DFT results

SrMgGe [Pnma, No. 62], temperature: 300 K
functional: r2SCAN
phonon thermal conductivity in the a direction inside one 100 nm grain: 2.3 W m⁻¹ K⁻¹
phonon thermal conductivity in the b direction inside one 100 nm grain: 2.7 W m⁻¹ K⁻¹
c-axis lattice thermal conductivity of a single 100 nm grain: 2.1 W m⁻¹ K⁻¹